transition-state theory on optB88-vdW//r2SCAN+rVV10 (no better than guessing on published processes) run on natively oxidized Cu (modeled by Cu₂O(100), 5.6 μ-OH/nm²) vs SiOCH (modeled by methylated a-SiO₂, 2.8 Si-CH₃/nm², 1.4 OH/nm²), initial uptake of bis(ethylcyclopentadienyl)ruthenium after the inhibitor ethanol (100 Pa; a layer with a one-molecule gap in each cell wherever it stays), at 10 Pa precursor (remark: r2SCAN+rVV10 missed its lab check on sticking probabilities; first steps on ideal surfaces, not a film's selectivity; one patch of a glass that a learned potential made; the slab may have a lower form; this approach missed its lab check on selectivity; uptake on SiOCH is rough; uptake on oxidised Cu is rough) finished: log₁₀ of the uptake selectivity ratio, oxidized Cu over SiOCH, at 250 °C = 0.7, log₁₀ of the uptake selectivity ratio, oxidized Cu over SiOCH, at 350 °C = -0.1